Calculated properties

trigonal Te(10-11) slab (space group P3221, trigonal), 14.8 Å slab by PBE (remark: doubtful: it includes the strain energy of another functional's geometry) → γ_surf 0.31 J m⁻²